Formula; Symmetry; System; Method; Remark; Result
reconstructed bare monoclinic HfO2(001) with O then replaced by S at 8.5 per nm²; -; recoil ejection of HfS4 from the surface, kick along the outward normal to the group HfS4 as a whole with ligands that it shared with its neighbours, which has 2 Hf-O and 7 S-Hf bonds to the surface and whose Hf lies 1.38 Å below the highest atom, 1.06 nm² cell at 0 K; RPBE on r2SCAN geometries; not checked against measurements; unrelaxed binding energy of HfS4 (cost of removal as a neutral unit, all atoms fixed) 17.06 eV
gas-phase ligand exchange Ru(CH3)Cp(CO)2 + GeH4 → RuHCp(CO)2 + GeH3CH3; -; -; ωB97M-V//ωB97X-D3(BJ); "not checked against measurements; part of the path wasn't followed, so the barrier may be higher; a far lower saddle may exist"; enthalpy of the singlet transition state for step 2 of 2 relative to the separated reactants at 298 K 184.6 kJ mol⁻¹
molybdenum mononitride (MoN); Pnma; migration of the Fe interstitial, axes b < c < a; RPBE on r2SCAN geometries; -; m_Fe at the TS 0.7 μ_B
wurtzite Al0.67Sc0.33N(0001) capacitor with short-circuited W(110) electrodes; -; 10 cation planes thick, ordered alloy with zigzag chains of the rarer cation, bcc W strained to fit the film, abrupt single-domain model, at the interface that the polarization points away from; r2SCAN+rVV10; not checked against measurements; "d_int (last cation plane of the film to first plane of the electrode) 2.57 angstrom; interface-plane rumpling on the electrode side 0.25 angstrom; net charge of the nearer electrode half by Bader partitioning, normalised to interface area 3.33 e/nm²; avg. Bader charge, outermost film N -2.01 e; max. height of film N above the film's terminating cation layer 0.91 angstrom"